DFT results

When niobium on the magnesium site in magnesium oxide (MgO) (in its lowest form at each charge) is calculated with DD-r2SCAN (remark: not checked against measurements), the principal value of the isotropic elastic dipole tensor, P, for q = +3 and E_F = E_VBM (positive = expansive) is 12.8 eV.

We ran harmonic transition-state theory on optB88-vdW//rev-vdW-DF2 on the reaction CH3OH* → CH3O* + H* on Co(0001) (remark: the same calculation in rev-vdW-DF2 missed its lab check on barriers) and found that its lg(k_fwd/s⁻¹) at 200 °C is 5.9, its lg(k_fwd/s⁻¹) at 300 °C is 7.1, its lg(k_fwd/s⁻¹) at 400 °C is 8.0, its 300 °C reverse rate constant per site at unit coverages, log10(k/s⁻¹) is 0.5 and its log10 of the reaction probability per gas-surface collision at 300 °C is -3.8.

We ran ωB97X-D3(BJ) on gaseous PtOF⁺ (triplet, cation of: fluorooxoplatinum) and found that its ω_1 (harmonic, 3 modes in ascending order) is 105 cm^-1, its ω_2 (harmonic, 3 modes in ascending order) is 729 cm^-1 and its ω_3 (harmonic, 3 modes in ascending order) is 954 cm^-1.

We ran DFT (r2SCAN) on an O atom (bonded to 3 In and 1 Zn; 2.80 Å from the defect) at an O vacancy holding two H (charge 0; as two H on metals; the missing O was bonded to 2 In and 2 Zn; nearest metals Zn at 1.9 Å, In at 2.1 Å, In at 2.2 Å, Zn at 3.0 Å and Zn at 3.3 Å) in amorphous In-Zn oxide (In:Zn = 1:2) (remark: not checked against measurements; a learned potential made the glass; with the core hole its sign may differ) and found that its initial-state contribution to the O 1s binding energy shift from the average over O atoms in the defect-free film is -0.01 eV and its initial-state ΔBE(O 1s) vs. the same atom without the defect is 0.07 eV.

When one impact of a neutral 15 eV He atom on pristine W(100) (incident along the normal, on a line that passes 1.29 Å from W at the top and 1.64 Å from W at the top, slab at 0 K, depths below the host's highest atom, negative above it) is calculated with r2SCAN molecular dynamics (remark: one trajectory, not a mean), the kinetic energy of the target slab 17.3 fs into the simulation is 0.33 eV, the kinetic energy of the target slab 23.1 fs into the simulation is 1.46 eV, the kinetic energy of the target slab 32.9 fs into the simulation is 2.36 eV, the kinetic energy of the target slab 42 fs into the simulation is 2.70 eV, the kinetic energy of the target slab 51 fs into the simulation is 2.27 eV and the kinetic energy of the target slab 59.3 fs into the simulation is 1.78 eV.

We ran DFT (r2SCAN) on selenium on the nitrogen site in aluminum nitride (AlN) (charge +1, atom: N with 5 Al at 1.92 to 2.48 Å, 4.8 Å from the defect) and found that its net Bader charge on N in the ground state is -2.42 e and its Bader charge difference Δq of N (defective minus pristine crystal) is -0.02 e.

When Ga0.75Sc0.25N:In (8.33 cat%), layered hexagonal structure with the layers fixed flat (stress-free, one quasi-random Ga32Sc12In4N48 cell) is calculated with DFT (r2SCAN) (remark: not checked against measurements), the lattice parameter a is 3.451 Å and the c-axis length is 4.633 Å.

When the aqueous cleavage of the Si-F bond of SiH(SiH3)2-F (a cluster model of silicon after a halogen's etch) by acid hydrolysis with H3O⁺ (3 further explicit waters, etchant at 1 mol/L, associative path) is calculated with PBE0-D3(BJ)/SMD//B3LYP-D4 (remark: this method missed its lab check; probably too high, as the hydronium must stay beside the bond), the Gibbs free energy barrier at 25 °C (largest rise from the reactants or any preceding minimum) is 87.0 kJ/mol and the log10 of the reaction rate per bond in 1/s from the Eyring equation at 25 °C with 1 M etchant is -2.4.

We ran PBEsol + Boltzmann transport with a constant mean free path on Mo3Re2C (P4132) (r2SCAN structure) (remark: the same calculation in r2SCAN missed its lab check) and found that its ordinary low-field Hall coefficient R_H at 295 K (negative for electrons) is -1.69 ×10⁻¹⁰ m³/C.

When the etch step (*O)2(*S)SiF + HF(g) → (*O)(*S)SiF2 + *OH (HF breaking the Si-O back bond; S in place of one of the site's O neighbours) on α-cristobalite SiO2(101) with 4.9 single silanols per nm² (1.63 nm² cell) is calculated with r2SCAN+rVV10 (remark: this method missed its lab check on barriers), the activation barrier relative to the adsorbed state is 1.62 eV, the saddle-point energy relative to the separated reactants is 0.89 eV and the E_b,rev is 0.86 eV.

When the gas-phase dissociative electron attachment e⁻ + Se(vinyl) → Se⁻ + C2H3 is calculated with r2SCAN-D4//ωB97X-D3(BJ) (remark: not checked against measurements), the 0 K thermochemical threshold energy is 1.15 eV.

We ran LAK on r2SCAN geometries on an In atom (bonded to 6 O at 2.08 to 2.46 Å) in amorphous phase of In-Ga-Zn-O with 4:1:1 cation stoichiometry (defect-free, quenched sample 3) (remark: such values missed their lab check, which had only other elements; a learned potential made the glass) and found that its ¹¹⁵In NMR quadrupolar coupling parameter C_Q is -113 MHz.